Calculated properties

When YScCSe in #186 is calculated with DFT-LDA, the density of states within about 0.4 eV of the Fermi level is 0.115 states/eV per atom. We ran MACE-MPA-0 (machine-learned potential) on the (11-20) facet of Pt₂NiGe₄ in #166 (t_film = 3.9 Å) and found that its surface energy is 0.82 J/m2. When the (101) facet of Co₂CuAl₃ in #123 (t_film = 5.4 Å) is calculated with PBEsol+SOC, the surface energy is 2.51 J/m2. When an ultrathin sheet of ScSbS₃ in #11 (2 monolayers) is calculated with HSE06+D3(BJ), the theoretical band gap is 1.40 eV. We ran GGA-PBEsol on a Bi atom occupying a Sb lattice site (site 2 of 4) in ordered AlAs₀.₃₇₅Sb₀.₆₂₅ in #6 (sublattice concentration 1/20) and found that its substitution energy is 0.51 eV. We ran HSE06@PBE on Sn₃S₂Se₄ in #12 and found that its theoretical band gap is 1.42 eV. We ran r2SCAN+D3(BJ) on a sheet of AlPS4 in C2/m (2 layers) and found that its mean electron mass is 0.50 m_e. When Sc6CuAuAl4 in I4/mmm is calculated with r²SCAN, the volume is 19.0 Å³/atom. We ran HSE on the (100) facet of LaNiGeN in #129 (t_film = 3.8 Å) and found that its work function is 2.80 eV. When Ag₄Au₄Ga₂Sb in #12 is calculated with r2SCAN-L, the energy of formation is -0.02 eV/atom. When the (010) facet of Mn₂ZrWO₈ in #65 (t_film = 10.5 Å) is calculated with HSE (remark: not the ground state), the ionization energy is 7.64 eV. When IrAlO₄ in #14 is calculated with MACE-MPA-0 (machine-learned potential), the elastic Debye temperature is 505.2 K. We ran DFT-LDA on a Se atom occupying a S lattice site in TiS in #194 (sublattice concentration 1/18) and found that its density of states within about 0.4 eV of the Fermi level is 0.656 states/eV per atom. When a Ga atom occupying a Ni lattice site (next to 6 Cu and 6 Ni) in Co₂NiCu₃ in #156 (25% Ga doping) is calculated with OFR2, the density of states within about 0.4 eV of the Fermi level is 0.753 states/eV per atom, the spin polarisation near the Fermi level is -52.16 %, the net spin moment of the cell is 14.64 μB and the largest spin moment on one atom is 1.694 μB. When Ta₅NbW₆ in #71 is calculated with r2SCAN+SOC, the density of states within about 0.4 eV of the Fermi level is 0.762 states/eV per atom. We ran HSE on a neutral O vacancy in BaIr2O6 in P-31m (27-atom cell, from the pure elements) (remark: doubtful: it includes the strain energy of another functional's geometry) and found that its defect formation energy is 2.64 eV. We ran MS0 on the (10-11) facet of Zr₂C in #166 (t_film = 11.3 Å) (remark: doubtful: it includes the strain energy of another functional's geometry) and found that its surface energy is 2.21 J/m2. We ran HSE on the (11-20) facet of InGa₂BAs₄ in #160 (t_film = 3.9 Å) and found that its ionization energy is 5.73 eV. When a film with its surfaces parallel to the (11-20) planes of BaLaAu₄ (≈7-Å-thick layer with the outermost Au substituted by Ag, indices in the ordered crystal's lattice basis) is calculated with r²SCAN, the theoretical band gap is 0.00 eV. When SrMg₂PtGa in #107 is calculated with r2SCAN+SOC, the density of states within about 0.2 eV of the Fermi level is 0.502 states/eV per atom. We ran GGA-PBEsol on a film with its surfaces parallel to the (100) planes of WCo₂Ni (film thickness ca. 9 Å, Miller indices {110} in the underlying tetragonal lattice, Fe substitution at the outermost Co positions) and found that its work function is 4.90 eV. We ran SevenNet-l3i5 (machine-learned potential) on CuAl₁₁ in #12 and found that its lowest optical phonon at the zone centre (negative if imaginary) is 27.98 cm⁻¹. We ran HSE on a W atom occupying a Ca lattice site in CaF₂ in #62 (sublattice concentration 1/8) and found that its theoretical widest gap near the Fermi level is 5.011 eV, its theoretical gap between filled and empty levels is 3.204 eV, its net spin moment of the cell is 4 μB and its largest spin moment on one atom is 3.012 μB. In the lab, undoped CaF2 (Fm-3m) shows a band gap of 12.0 eV (298 K). When a neutral W-site vacancy (site 3 of 3) in W₃Si₅C₈ in #8 (periodic cell with 32 atoms) is calculated with HSE, the density of states within about 0.4 eV of the Fermi level is 0.120 states/eV per atom. We ran HSE on a neutral Ge-site vacancy (site 1 of 2) in Mn₂FeGe₃ in #65 (36-atom supercell, referenced to the pure elements) (remark: doubtful: it includes the strain energy of another functional's geometry) and found that its defect formation energy is 1.53 eV. When the (0001) facet of Pt₂Te in #194 (t_film = 17.4 Å) is calculated with WC (remark: doubtful: it includes the strain energy of another functional's geometry), the surface energy is 2.07 J/m2. We ran GGA-PBEsol on the (110) facet of PtNi₄ in #87 (t_film = 8.0 Å) and found that its theoretical band gap is 0.00 eV. When the (010) surface of Ca3Co4Ga2 in C2/m (8.2 Å film) is calculated with GGA-PBEsol, the net moment is 0.31 μB/atom. When the (100) facet of ScFe₄As₂ in #136 (t_film = 3.5 Å) is calculated with GGA-PBEsol, the mean distance to the nearest neighbour is 2.307 Å, the distance between the film's outermost nuclei is 2.714 Å and the shortest distance between two atoms is 2.183 Å. When the (11-20) facet of LaRhGe in #194 (t_film = 8.5 Å) is calculated with optB88-vdW, the work function is 3.95 eV. We ran r2SCAN+D3(BJ) on an As atom occupying a Te lattice site (6-fold site) in Te₄O₉ in #148 (sublattice concentration 1/8) and found that its largest spin moment on one atom is 0.061 μB. We ran r²SCAN on a neutral Ba-site vacancy (8-fold site) in BaBr₂F₈ in #82 (periodic cell with 44 atoms) and found that its net spin moment of the cell is 2 μB and its largest spin moment on one atom is 0.081 μB.